compound, space group, system, functional, remark, result
Si, Fd-3m, "ordered alloy with Mg on 1 of 16 Si sites, neutral Si15Mg cell of symmetry F-43m, in shear on (111) along [11-2], other stresses relaxed", DFT-PBEsol, "not checked against measurements; the structure may change to another form before the highest stress; the unstrained cell is only metastable, so the peak may mark the guest's rearrangement and not the crystal's failure; earlier instabilities weren't tested", shear strain (engineering) at peak stress 19.2 %; relative change in theoretical shear strength compared with the undoped material -45.0 %
cubic wolfram (W), "Pm3̄n, No. 223", "A15 structure, (011)[100] shear, all other stress components relaxed", RPBE, not checked against measurements, shear strain (engineering) at peak stress 24.5 %
hexagonal cobalt metal (Co), "P6₃/mmc, No. 194", "sheared along [0001] on (101̄0), cell otherwise free to relax", RPBE, not checked against measurements, shear strain (engineering) at peak stress 8.8 %
BAs, F-43m, "in shear on (110) along [1-10], other stresses relaxed", RPBE, not checked against measurements; another distortion may set in much earlier, shear strain (engineering) at peak stress 38.5 %
hexagonal carborundum (SiC), "P6₃mc, No. 186", "B4 structure, fully relaxed (pure) shear in the (101̄0)[1̄21̄0] system", DFT-PBEsol, not checked against measurements, shear strain (engineering) at peak stress 26.2 %
orthorhombic iridium monosilicide (IrSi), "Pnma, No. 62", "MnP-type phase, lattice parameters b < a < c, shear deformation in the (101)[010] system with relaxation of the other stresses", DFT-r2SCAN, not checked against measurements; in r2SCAN an instability sets in before the peak, shear strain (engineering) at peak stress 17.5 %
TaC, Fm-3m, "in shear on (110) along [1-10], other stresses relaxed", RPBE, not checked against measurements; in r2SCAN an instability sets in before the peak, shear strain (engineering) at peak stress 19.4 %
cubic cobalt disilicide (CoSi₂), "Fm3̄m, No. 225", "fluorite phase, (111)[112̄] shear deformation with the remaining strain components free to relax", DFT-PBEsol, not checked against measurements; in r2SCAN an instability sets in before the peak, shear strain (engineering) at peak stress 31.5 %
cubic nickel monoaluminide (NiAl), "Pm3̄m, No. 221", "sheared along [111̄] on (112), cell otherwise free to relax", RPBE, not checked against measurements; in r2SCAN an instability sets in before the peak, shear strain (engineering) at peak stress 28 %
cubic gallium monophosphide (GaP), "F4̄3m, No. 216", "sheared along [112̄] on (111), cell otherwise free to relax", RPBE, not checked against measurements; another distortion may set in much earlier, shear strain (engineering) at peak stress 35 %
cubic columbium (Nb), "Im3̄m, No. 229", "sheared along [111̄] on (112), cell otherwise free to relax", RPBE, not checked against measurements; in r2SCAN an instability sets in before the peak, shear strain (engineering) at peak stress 42 %
hexagonal Ti₂AlN, "P6₃/mmc, No. 194", "MAX phase, (0001)[21̄1̄0] shear, other stresses relaxed", DFT-PBEsol, not checked against measurements, shear strain (engineering) at peak stress 15.1 %
RuSi, Pm-3m, "in shear on (110) along [1-10], other stresses relaxed", RPBE, not checked against measurements; in r2SCAN an instability sets in before the peak, shear strain (engineering) at peak stress 15.1 %